formula  space group  functional  shear modulus of elasticity [GPa]  E-modulus [GPa]
MoO3 (molybdenum trioxide)  Pmc2_1  r2SCAN  40  84